Computed values

[r2SCAN+rVV10] NiAuBi₄ in C2/c: states at the Fermi level = 0.57 per eV per atom